Simulation summary

As2Mo2P [Cm] was studied in optB88-vdW (remark: doubtful: it includes the strain energy of another functional's geometry), where its E − E(Imm2 order, 30% unlike pairs) equals -26.28 meV/atom.